[r²SCAN+rVV10] Ga₅Si₂As₅Se₄ [C2]: atomic volume = 23.7 A^3/atom
[r2SCAN meta-GGA] Ba₄Au₂Sn₂₁ [Fmm2]: mass density = 6.38 g/cm³, cohesive energy (E_coh) = 3.40 eV atom⁻¹, density of states at the Fermi level = 0.354 per eV per atom
[a learned potential, quasi-harmonic to first order, on a structure that the potential relaxed and DFT didn't] Sc₂SnS₅ [C2/m]: average linear thermal expansion coefficient at 300 K (machine-learning potential) = 8.4 ppm/K, mean linear thermal expansion coefficient from 300 to 1000 K predicted by a machine-learning potential = 9.1 ppm/K, MLIP-predicted mode-averaged Gruneisen parameter at T = 300 K = 0.63, (∂P/∂T)_V at 300 K from a machine-learned interatomic potential = 1.05 MPa/K
[r²SCAN+rVV10] Li₈Cu₃ZnGe₄ [P4̄3m]: ΔEf = -0.34 eV atom⁻¹
[r2SCAN meta-GGA] BaPd2Al2 [P4/nmm]: net spin moment = 0.00 μ_B/atom
[r²SCAN+U] Ta₃V₅O₂₀ [P1]: atomic volume = 16.1 A^3/atom
[r2SCAN meta-GGA] (112̄6) sodium iodate surface [R3c]: surface energy γ = 0.34 J m-2
[r2SCAN meta-GGA] Ti₂Nb₃B₂ [Pmmn]: net spin moment = 0.00 μ_B/atom
[r2SCAN meta-GGA] iron tetraphosphide [C222₁]: lattice thermal conductivity along the a axis at 300 K from the Boltzmann transport equation with r2SCAN = 40.28 W m-1 K-1, lattice thermal conductivity along the b axis at 300 K (BTE, r2SCAN) = 34.89 W m-1 K-1, c-axis lattice thermal conductivity at 300 K from the Boltzmann transport equation with r2SCAN = 31.31 W m-1 K-1, cutoff MFP giving half of the total lattice thermal conductivity at 300 K by the BTE with the r2SCAN meta-GGA = 67.0 nm, Tr(κL)/3 of the isotopically pure material at 300 K (BTE, r2SCAN functional) = 35.77 W m-1 K-1, τ_4ph⁻¹/τ_tot⁻¹ for heat-carrying modes (r2SCAN-BTE, T = 300 K) = 3.7 %
[Boltzmann equation in PET-MAD, on a structure that the potential relaxed and DFT didn't] Mg₃Nb₆O₁₁ [P3̄m1], temperature: 300, grain: 50: orientationally averaged κph at T = 300 K from the BTE with MLIP force constants = 12.33 W m-1 K-1, lattice thermal conductivity (LTC) along the highest-LTC direction, MLFF-based BTE, 300 K = 12.85 W m-1 K-1, smallest eigenvalue of κ_lat (ML potential, phonon BTE, T = 300 K) = 11.30 W m-1 K-1, κL anisotropy (max/min) at 300 K from the phonon BTE with an ML potential = 1.14, orientation-averaged phonon thermal conductivity at 300 K excluding phonon-isotope scattering (BTE with MLIP force constants) = 12.62 W m-1 K-1, mean relative phonon linewidth at 300 K (BTE, machine-learning potential) = 0.89 %
[r2SCAN meta-GGA] (102) dichromium carbide surface [Pbcn]: work function = 4.72 eV
[r2SCAN meta-GGA] (102) CsInHf₇O₁₆ surface [P1]: surface energy γ = 1.01 J m-2
[r2SCAN meta-GGA] BaSr₂Ge₃O₉ [P1̄]: atomic volume = 15.5 A^3/atom
[HSE06 hybrid DFT] LiLuTaN₃ [C2]: theoretical energy gap = 2.07 eV
[r2SCAN meta-GGA] Cu₃Au₃Nb₂Se₈ [P222]: theoretical energy gap = 1.13 eV
[r2SCAN meta-GGA] ordered Sc₃Os₃Ge₁.₅Si₀.₅B [P6̄]: mass density = 10.53 g/cm³, E_compound − E_competing phases = 27 meV per atom, cohesive energy (E_coh) = 6.38 eV atom⁻¹, density of states at the Fermi level = 0.29 per eV per atom
[isotropic Eliashberg theory in r²SCAN] ScNbC2 [R-3m]: isotropic Eliashberg Tc (r2SCAN) = 0.0 K
[r²SCAN with the coupling to phonons] ScZrN₂ [P4/mmm]: r2SCAN Sommerfeld coefficient = 2.95 mJ/(mol K²)
[r2SCAN meta-GGA] Al2WN4 [R-3], (10-10) surface: surface energy γ = 1.81 J m-2
[r²SCAN+rVV10] Ca₂(O₂)Cl₂ [C2/m]: ΔEf = -2.47 eV atom⁻¹
[HSE06 hybrid DFT] Cs₂GeTe₃ [C2/m]: net spin moment = 0.00 μ_B/atom
[r²SCAN+rVV10 with independent particles and HSE06's gap, at long wavelengths] tetragonal perovskite barium titanate: zero-frequency birefringence at the independent-particle level = 0.043, long-wavelength refractive index (IPA) = 2.25 [measured: size of the birefringence 0.064 (single crystal, at 600 nm), refractive index 2.4 (perovskite)]
[Slack's formula on r²SCAN+U's elastic constants] CrB₄O₆N [F4̄3m]: κ_lat at 300 K from Slack's equation = 61.1 W m-1 K-1
[r2SCAN meta-GGA] Ca2HfZrS6 [P21/c]: high-frequency dielectric constant = 7.84, wavenumber of the softest optical phonon = 38 cm⁻¹, ω_max(Γ) with LO–TO splitting = 410 cm⁻¹